Computed values

Compound, Space group, Theory, Hill shear modulus [GPa], Isotropic Young's modulus in the Voigt–Reuss–Hill (VRH) scheme [GPa], Maximum zone-centre vibrational frequency of the computational cell [cm⁻¹]
ZnSiO₃ (zinc metasilicate), "C2/m, No. 12", MACE-MPA-0 (machine-learned potential), 53.56, 145.0, 868.5